Simulation summary

Task: estimate the HSE06 on r²SCAN+rVV10 geometries result for a vacancy of Ga at the 180° domain wall on (21-30) in wurtzite GaN (an IDB* with a kink every 2½ cells, whose step moves those kinks, charge -3, one defect per 87 Å² of wall) (remark: not checked against measurements).
Answer: barrier for the same area of wall without the defect 1.137 eV

Q: What does optB88-vdW//rev-vdW-DF2 give for Ru(C2H5)Cp(CO)2 adsorbed on Ru(0001) precovered with 5.0 O per nm² (A = 1.59 nm²) (remark: the same calculation in rev-vdW-DF2 missed its lab check on clean surfaces)?
A: The adsorption energy (negative if bound) is -2.10 eV and the change in adsorption energy from the clean surface (positive if weaker) is 0.55 eV.

Q: What does ωB97M-V//ωB97X-D3(BJ) give for the gas-phase dissociative ionization e⁻ + ZrCpBr3 → ZrCpBr2 + Br⁺ + 2 e⁻ (remark: not checked against measurements)?
A: The thermochemical threshold energy at 0 K is 15.63 eV.

Task: estimate the ωB97M-V//PBE0-D3(BJ) result for gaseous SiH3.
Answer: ground-state spin multiplicity 2

Q: What does DFT-PBEsol give for the band of the antisymmetric Ru-C stretch of CH bonded to two C and Ru (mixed with the skeletal bend at CH bonded to two C and Ru; one mode per cell) at the reacting site after the step Si-H* + RuCp2 → Si-Ru(C5H5)* + CpH on Si(100)-(2×1), with one H on each dimer atom (1.2 nm² cell) (remark: not checked against measurements; the product may have lower forms; rough, from few k-points)?
A: The infrared intensity (per cell, summed over both in-plane directions) is 4.6 km/mol.

Q: What does r²SCAN+rVV10 give for the reaction Y-O + H2O → Y-OH + H-O of one molecule with one Y-O bond in Y2Si2O7 glass (at one 2.39 Å bond picked for a low transition state, with the attacked Y bonded to 8 O, and the leaving O to 1 Si and 2 Y at angles of 92° and 112° to the bond, before the molecule comes) (remark: a learned potential made the glass)?
A: The Bader charge of the attacked Y is 2.27 e and the Bader charge of the leaving O is -1.57 e.

Task: estimate the rev-vdW-DF2 result for IrCp adsorbed on Ir(211).
Answer: shortest bond from adsorbate Ir to surface Ir 2.58 Å, shortest bond from adsorbate C to surface Ir 2.15 Å, longest Ir-C bond length within the adsorbate 2.22 Å and longest C-C bond length within the adsorbate 1.49 Å

Task: estimate the PW6B95-D3(BJ)//ωB97X-D3(BJ) result for the oxidative addition reaction IrH(CO)3 + H2 → IrH3(CO)3 in the gas phase (remark: the same calculation in ωB97M-V missed its lab check on transition metals' reaction enthalpies).
Answer: reaction enthalpy at 298 K -67.9 kJ/mol

Task: estimate the ωB97X-D3(BJ) result for the transition state for the gas-phase ligand-exchange reaction In(CH3)3 + SiH2I2 → In(CH3)2I + SiH2ICH3 (singlet reaction channel).
Answer: magnitude of the imaginary frequency 152 cm-1 and total Hirshfeld charge on the first reactant's atoms 0.14 e

Task: estimate the RPBE//rev-vdW-DF2 result for the elementary step *SiCH3 → *CH3 + *Si on the Ni/Si-terminated (111) facet of NiSi.
Answer: activation barrier from the adsorbed reactant 1.28 eV

Q: What does rev-vdW-DF2 give for SiF2I2 on Si-terminated NbSi2(10-12)?
A: The zero-point energy change on adsorption is 0.01 eV, the net Bader charge on the adsorbate is -0.04 e, the work function change on adsorption (one adsorbate per 1.53 nm²) is -0.19 eV and the highest harmonic wavenumber of the adsorbate is 911 cm-1.

Task: estimate the PW6B95-D3(BJ)//ωB97X-D3(BJ) result for the gas-phase ligand exchange Ir(acac)(CO)2 + Al(CH3)3 → Ir(CH3)(CO)2 + Al(acac)(CH3)2 (acac: acetylacetonate) (remark: not checked against measurements).
Answer: activation enthalpy at 298 K (from separated reactants, singlet path) -9.5 kJ/mol